Simulation summary

According to r2SCAN-D4//ωB97X-D3(BJ), the BBr + Br channel of gas-phase BBr2 dissociation (remark: not checked against measurements) has a bond dissociation energy at 0 K of 3.23 eV.
According to r²SCAN, Ge on La's site next to a vacancy of O in hexagonal La2O3 (P-3m1) (in its lowest form at each charge) (remark: not checked against measurements) has a transition level above valence band (+1/-1) of 3.35 eV, a pressure coefficient of the transition level's height above the valence band (+1/-1) of 15 meV/GPa and a pressure coefficient of the transition level's depth below the conduction band (+1/-1) of -13 meV/GPa.
According to HSE06, N on Al's site in wurtzite AlN (P63mc) (charge -3, spin 1/2, about C1 symmetry, nucleus: Al with 4 N at 1.81 to 1.90 Å, 2.33 Å from the atom with the most spin) (remark: the isotropic part lacks core polarization) has an isotropic ²⁷Al hyperfine coupling a of 4.73 MHz and an axial ²⁷Al hyperfine coupling b (A∥ = a + 2b) of 2.13 MHz.
At the transition-state theory with Eckart tunneling on PW6B95-D3(BJ)//ωB97X-D3(BJ) level, the gas-phase silylation Ta((CH3)3CN)(N(CH3)2)3 + SiH4 → Ta((CH3)3CN)(N(CH3)2)2(SiH3) + HN(CH3)2 (remark: not checked against measurements) shows a log10 of the rate constant in cm³ molecule⁻¹ s⁻¹ (100 °C, high-pressure limit) of -29.7, a log10 of the rate constant in cm³ molecule⁻¹ s⁻¹ (200 °C, high-pressure limit) of -26.1, a log10 of the rate constant in cm³ molecule⁻¹ s⁻¹ (300 °C, high-pressure limit) of -23.7 and a log10 of the rate constant in cm³ molecule⁻¹ s⁻¹ (400 °C, high-pressure limit) of -21.9.
According to transition-state theory on r2SCAN+rVV10, the reaction O-H* + AlMe2(OiPr) → O-AlMe(OiPr)* + CH4 (AlMe2(OiPr) = isopropoxodimethylaluminium) on model native oxide of Cu: Cu2O(100), bridging OH coverage 5.6 per nm² (supercell area 1.43 nm², p_gas = 10 Pa) (remark: this method missed its lab check on sticking probabilities; includes a rearrangement of the surface; with estimated vibrations) has a log10 of the prefactor of the reaction from the adsorbed state in s⁻¹ (250 °C) of 13.2 and a log10 of the rate constant of the reaction from the adsorbed state in s⁻¹ (250 °C) of 6.8.
According to r2SCAN+rVV10, a free-standing (010) film of 6 cation layers cut from polar orthorhombic (Pca21) ZrO2 (polar axis c, with 1 HF taken up on each face per 27 Å² cell) (remark: not checked against measurements) has a mean bond length in cation layer 1 (counted from the surface, mean of both faces) of 2.099 Å, a mean bond length in cation layer 2 (counted from the surface, mean of both faces) of 2.149 Å and a mean bond length in cation layer 3 (counted from the surface, mean of both faces) of 2.152 Å.
According to r²SCAN, the 67° asymmetrical (-4 7 -1)//(1 -6 13) boundary in C11b-structured WSi2 has an excess volume per area of 0.29 Å, a shortest Si-Si distance of 2.27 Å, a shortest Si-W distance of 2.32 Å and a shortest W-W distance of 2.96 Å.
At the scalar-relativistic r2SCAN level, an isolated system of one neutral neon atom and one neutral zirconium atom (pair energy minus the sum of the isolated-atom energies, lowest state found) (remark: not checked against measurements; r2SCAN's free Zr atom has a configuration that isn't the lowest in CCSD(T)) shows an interaction energy (2.4 Å apart) of 0.195 eV, an interaction energy (2.6 Å apart) of 0.086 eV and an interaction energy (2.8 Å apart) of 0.036 eV.
According to HSE06, V_O defect in the interface region of Al2O3 on Al0.25Ga0.75N(0001) (a-Al2O3/Al0.25Ga0.75N(0001) Ga-face, interface 1, 3.6 Å into the a-Al2O3, site bonded to 3 Al) (remark: one site in one model; includes a wider rearrangement of the stack; not converged with the cell's size; a lower structure may be missing; this method missed its lab check) has an effective correlation energy U (charge +1) of -0.07 eV.
At the ωB97M-V/SMD//B3LYP-D4 level, the aqueous cleavage of the B-O bond of [B(OH)F2-OSiH3]⁻ (a cluster model of borosilicate glass) by water (helped by H3PO4) (microsolvated by 3 additional H2O, c(etchant) = 1 mol/L, dissociative path) (remark: this method missed its lab check; the change with temperature is unreliable) shows a Gibbs energy barrier at 80 °C (largest rise from the reactants or any minimum reached first) of 79.9 kJ/mol, a log10 of the Eyring rate per bond in s⁻¹ (80 °C, 1 mol/L of etchant) of 1.1, a Gibbs energy barrier at 160 °C (largest rise from the reactants or any minimum reached first) of 95.2 kJ/mol and a log10 of the Eyring rate per bond in s⁻¹ (160 °C, 1 mol/L of etchant) of 1.5.
At the ωB97M-V//ωB97X-D3(BJ) level, the reaction MoOI2⁺(g) → MoI2⁺(g) + O(g) (remark: not checked against measurements) shows a dissociation energy at 0 K of 5.90 eV.
According to r²SCAN, B-substituted β-Ga2O3 (C2/m, B on Ga sites, B/(B+Ga) = 8.33 at.%, 3.2×10²¹ cm⁻³) (periodic array of neutral dopants, site beside 4 O, at the undoped r2SCAN lattice) (remark: not checked against measurements) has a mean linear lattice strain if the cell were freed of -0.492 %, a lattice strain along a if the cell were freed of 1.096 %, a lattice strain along b if the cell were freed of -2.058 %, a lattice strain normal to a and b if the cell were freed of -0.514 %, a linear lattice strain per dopant density of -1.55 Å³ and a theoretical change in the band gap from the dopants' lattice strain alone of 0.097 eV.